Simulation summary

compound  space group  system  method  remark  result
Ti₄GeSi₇  I2₁2₁2₁  (012) surface plane  r2SCAN  -  surface energy per unit area 1.85 J/m²
Fe₄Mn₃  I4/mmm  -  r2SCAN  -  elongation of the crystal's equilibrium form 1; flatness of the equilibrium crystal shape 1.02; fractional area of the dominant set of symmetry-equivalent faces on the Wulff polyhedron 21 %; average surface energy γ_avg of the Wulff particle 2.043 J/m²; E_f of a 5 nm nanoparticle 0.265 eV per atom; sphericity of the equilibrium crystal shape 0.95
IrLa₂O₆  P2₁/c  -  r2SCAN (on a learned potential's structures, which DFT didn't relax again where its forces were small, with any size correction from that potential's own relaxations)  here with no correction for the supercell's size  migration energy for vacancy-mediated O diffusion along the most favorable pathway 1.90 eV
diopside (MgCaSi₂O₆)  -  -  derived from a search for surface states (r2SCAN)  may differ on a face or cut of like energy  semi-local surface gap normalised to the bulk value, Eg,surf/Eg,bulk 86 %
W₃Ti  Fm-3m  dilute Sc solute  r2SCAN  -  scandium heat of solution 0.86 eV; E_sol(Sc) at the solubility limit 0.86 eV; relaxation volume of the Sc solute 4.8 Å3
ZrGdSb  I4/mmm  -  r2SCAN  -  formation enthalpy -0.93 eV per atom
SnCa₆O₈  Fm-3m  -  DD-RSH-CAM with spin-orbit coupling  -  calculated DD-RSH-CAM minimum direct gap minus fundamental gap 0.11 eV
TaZr₂Te₆  C2/m  -  rev-vdW-DF2  -  net magnetic moment μ 0.00 μB/atom